Simulation summary

| crystal | space group | system | theory | remark | result |
|---|---|---|---|---|---|
| amorphous In-Ga-Zn-O (In:Ga:Zn = 3:1:1) | - | O atom (neighbours Zn at 1.94 Å (which has 4 O), Zn at 1.95 Å (5 O), In at 2.08 Å (6 O), In at 2.45 Å (6 O)), defect-free, quenched sample 6 | HSE06 ΔSCF on r2SCAN geometries | not checked against measurements; a learned potential made the glass | ΔE_B(O 1s) with respect to the pristine-film O average -0.39 eV |
| H interstitial in amorphous Sn-Zn-O (Sn:Zn = 1:2) | - | 154-atom sample no. 2 | HSE06 (relaxed in HSE06) + transition-state theory with r2SCAN prefactors | a learned potential made the glass; the activation energy is too high, to judge by measurements on In-Ga-Zn oxides | log D (base 10, D in cm²/s) for the +1 charge state at 100 °C -16.0; log D (base 10, D in cm²/s) for the +1 charge state at 200 °C -12.6; log D (base 10, D in cm²/s) for the +1 charge state at 300 °C -10.4; log D (base 10, D in cm²/s) for the +1 charge state at 400 °C -8.9 |
| ordered Hf0.5Zr0.5O2 | Pc, no. 7 | Ta-H pair (Ta_Hf–H_i), polar orthorhombic phase, Hf and Zr in alternate (001) planes, charge -1, C1 symmetry, local vibrational mode: the 3rd highest of 3 | RPBE at r2SCAN's lattice | - | ω_harm 949 cm⁻¹ |
| amorphous In-Ga-Zn-O (In:Ga:Zn = 1:4:1) | - | H atom (of a hydroxyl; nearest O at 0.983 and 1.90 Å; its O has Zn at 1.99 Å (which has 4 O), Ga at 2.04 Å (5 O), Zn at 2.17 Å (4 O)) at an O vacancy holding two H (charge +2; as one H on metal and a hydroxyl; the missing O was bonded to 1 In, 1 Ga and 1 Zn; nearest metals Ga at 2.1 Å, Zn at 2.2 Å, In at 2.7 Å, Ga at 2.8 Å and Zn at 3.1 Å) | r2SCAN | such values missed their lab check, which had only other elements; a learned potential made the glass | ²H QCC (C_Q) 0.243 MHz; EFG tensor asymmetry 0.03 |
| amorphous In-Ga-Zn-O (In:Ga:Zn = 2:1:3) | - | O atom (bonded to 2 In and 1 Ga; 1.49 Å from the defect) at interstitial H (charge +1; as a hydroxyl; nearest metals Zn at 2.4 Å, Zn at 2.5 Å, In at 2.5 Å, Ga at 2.7 Å and In at 2.7 Å) | r2SCAN | such values missed their lab check; a learned potential made the glass; includes a lasting rearrangement of the glass | ¹⁷O QCC (C_Q) 2.32 MHz; EFG tensor asymmetry 0.58 |
| tetragonal-phase (P4mm) PbTiO3 (001) capacitor with a SrO-ended SrRuO3(001) lower electrode and an Ag(001) upper electrode, shorted | - | 17 cation planes thick, ending in TiO2, cubic perovskite SrRuO3 and fcc Ag strained to fit the film, abrupt single-domain model | r2SCAN+rVV10 | not checked against measurements | lower principal strain of the bottom electrode to fit the film (positive if tensile) -1.0 %; higher principal strain of the bottom electrode to fit the film (positive if tensile) -1.0 %; lower principal strain of the top electrode to fit the film (positive if tensile) -5.0 %; higher principal strain of the top electrode to fit the film (positive if tensile) -5.0 % |
| amorphous ternary oxide containing indium and zinc in a mole ratio of 2 to 1 | - | Zn atom (bonded to 4 O; 3.76 Å from the defect) at an O vacancy holding two H (charge +2; as one H on metal and a hydroxyl; the missing O was bonded to 4 In; nearest metals In at 2.1 Å, In at 2.3 Å, In at 2.3 Å, In at 2.7 Å and Zn at 3.7 Å) | LAK on r2SCAN geometries | such values missed their lab check; a learned potential made the glass | nuclear quadrupole coupling constant C_Q of ⁶⁷Zn 17.5 MHz |
| amorphous In-Ga-Zn oxide (In:Ga:Zn = 5:1:3) | - | O atom (bonded to 1 In, 1 Ga and 2 Zn; 3.43 Å from the defect) at interstitial H (charge +1; as a hydroxyl; nearest metals Zn at 2.3 Å, Zn at 2.4 Å, Zn at 2.6 Å, In at 2.8 Å and Zn at 3.0 Å) | HSE06 on r2SCAN geometries | such values missed their lab check; a learned potential made the glass | ¹⁷O QCC (C_Q) 3.10 MHz |
| amorphous Ru65Ti35 (a-Ru65Ti35) | - | melt-quenched | PBEsol | one sample is partly crystalline; a learned potential made the glass | density (ρ) 9.54 g cm⁻³ |
| bare Rh(111) | - | surface Rh atom (bonded to H and 9 Rh; level with the adsorbate-free surface's top heavy atom; one of 2 alike) beside the adsorbed product of the step Me* → CH2* + H* (earlier: Me is adsorbed alone), coverage 1.01 per nm² | r2SCAN+rVV10 | the product may have lower forms | interatomic distance between bonded Rh and H atoms 1.85 Å; length of the shortest rhodium–rhodium bond 2.66 Å; length of the longest rhodium–rhodium bond 2.71 Å |
| amorphous ternary oxide containing indium and zinc in a mole ratio of 1 to 1 | - | O atom (of a hydroxyl; neighbours In at 2.20 Å (which has 6 O), In at 2.22 Å (6 O), In at 2.37 Å (6 O); H at 1.020 Å; 1.02 Å from the defect) at interstitial H (charge -1; as a hydroxyl; nearest metals In at 2.5 Å, In at 2.5 Å, In at 2.7 Å, Zn at 2.8 Å and In at 2.9 Å) | HSE06 on r2SCAN geometries | such values missed their lab check; a learned potential made the glass; it may ionize in a larger cell; metals trap two of the electrons, and in HSE06 such forms are almost never as stable as charge +1 | ¹⁷O QCC (C_Q) -4.62 MHz; EFG tensor asymmetry 0.26 |
| the reaction Co(iPr-amd)2* → Co(CH3CH(CH3)NC(CH3)NC(CH3)CH3)(iPr-amd)* + H* on Co/Si-terminated CoSi(100) precovered with 10.2 H per nm² | - | 1.56 nm² cell, iPr-amd: N,N'-diisopropylacetamidinate | optB88-vdW//rev-vdW-DF2 | the same calculation in rev-vdW-DF2 missed its lab check on clean surfaces' barriers; the barrier may be far too high, as the path may not begin at the reactant's lowest pose | TS energy vs. gas-phase reactant -1.52 eV; ΔE_TS relative to the clean surface (gas-phase reference for both) 2.08 eV |
| HfO2 layer on the (001) surface of germanium | - | O atom (bonded to 3 Hf at 2.06 to 2.26 Å; 4.0 Å from the defect's centre; 3.0 Å into the amorphous HfO2 from the interface) at a Ge dangling bond (backed by three Ge) with added Cl (charge 0; 0.2 Å into the amorphous HfO2 from the interface) in a stack | PBEsol ΔSCF on HSE06 geometries | atoms' shifts narrowly missed their lab check; one small model of the interface; includes a wider rearrangement of the stack | E_B(O 1s, with defect) − E_B(O 1s, same atom without defect) -0.27 eV; O 1s core-level shift in the initial-state approximation, with respect to the same atom in the absence of the defect -0.21 eV; O 1s chemical shift due to final-state effects, relative to the same atom in the defect-free system -0.06 eV |
| monoclinic hafnium oxide | P21/c, no. 14 | C-Si pair (C_O–Si_Hf), charge -1, spin 1/2, on the O site with 4 Hf at a mean 2.20 Å, about C1 symmetry, nucleus: Hf with 6 O at 2.02 to 2.31 Å and 1 C at 2.33 Å, 2.33 Å from the atom with the most spin | DD-PBE0 on HSE06 geometries | this charge is never the stable one | integrated spin magnetization in the atom's Voronoi volume 0.018 electrons |
| dissociation of adsorbed CH3CH(CH3)OH into CH3CH(CH3)O* and H* on Ru(0001) bearing 1.3 2,3-dimethyl-1,3-butadiene per nm² | - | 1.59 nm² cell, dmbd: 2,3-dimethylbutadiene | r2SCAN+rVV10//rev-vdW-DF2 | the same calculation in rev-vdW-DF2 missed its lab check on clean surfaces' barriers; the clean surface's cell may differ in width | ΔE_TS relative to the clean surface (gas-phase reference for both) -0.04 eV |
| an O vacancy near the interface of amorphous La2O3 on amorphous HfO2 | - | 2.3 Å into the amorphous HfO2 from interface 1, at a site bonded to 3 Hf | HISS | one site in one model; shallow levels aren't counted; a lower structure may be missing | stable charge state at the a-La2O3 VBM 2 e; q at E_F = E_CBM of amorphous La2O3 0.00 e |